Simulation summary

According to LDA, CdZnNb2Se7 (C2, no. 5) has a mh* (harmonic average over directions) of 0.348 mₑ.
As measured, unstrained Na0.5Bi0.5TiO3 (alloy, R3c) has an optical gap of 3.03 eV (ceramic, UV-visible). At the LDA level, NaBiTi2O6 (P4mm) (+1.5% biaxial strain in the (001) plane, other dimensions held) shows a calculated minimum vertical band gap of 2.297 eV.
At the GW (G0W0 from PBE) level, tetragonal ZrOS (P4/nmm, no. 129) shows a calculated minimum vertical band gap of 1.699 eV.
According to PBE, Au (remark: doubtful) has a mean nearest-neighbor separation of 2.950 Å and a mean Au-site bond distance (CN = 12) of 2.950 Å.
At the PET-OMat-S+D3(BJ) (machine-learned potential) level, HfZrO4 (Pmmn, no. 59) (uniaxial strain ε = +1% along [100]) shows a volume per atom of 11 Å^3/atom.
According to r²SCAN+rVV10, HfWO2 (P-6, no. 174) has an electronic DOS in a window of about ±0.4 eV centered on the Fermi energy of 0.500 states/eV per atom.
According to PET-OMat-S (machine-learned potential), LiScTa (P63/mmc) (remark: without LO-TO splitting) has a highest optical phonon frequency at Γ of 424 cm⁻¹.
According to PBE, a two-dimensional structure of CdCuBr4 has a net magnetization of 0.2 Bohr magnetons per atom.
At the PET-OMat-S (machine-learned potential) level, Ga2TeS (R-3m, no. 166) shows an elastic modulus C11 of 66.83 GPa, an elastic modulus C12 of 42.19 GPa, an elastic modulus C13 of 43.70 GPa, an elastic modulus C33 of 68.89 GPa and an elastic modulus C44 of 9.95 GPa.
According to MACE-MPA-0 (machine-learned potential), Ru8GeSi7 (R3, no. 146) has a ΔHf of -0.6 eV atom⁻¹.
According to PBEsol, Sr2ScTaO6 (Amm2, no. 38) ([001], [100] shear strain component = +5.4%) (remark: doubtful: the cell may not be fully relaxed) has a mean nearest-neighbor separation of 2.124 Å, a minimum distance from Ta to its nearest neighbors of 1.942 Å and a longest center-to-vertex distance in the Ta coordination polyhedron of 2.026 Å.
According to PBEsol, RuFe (Pm-3m, no. 221) has a net magnetization of 1.5 Bohr magnetons per atom.
At the PET-MAD-S 1.6 (machine-learned potential) level, ZrTiS4 (I-4m2, no. 119) shows a volume per atom of 22 Å^3/atom.
According to PBE, Hf2SiC (P4/mmm, no. 123) has a bulk modulus of 155 GPa.
At the optB88-vdW level, ReSTe (R3m) shows a ΔHf of 0.0 eV atom⁻¹.
According to optB86b-vdW, a two-dimensional structure of WMoSe4 has an electron affinity χ of 3.9 eV.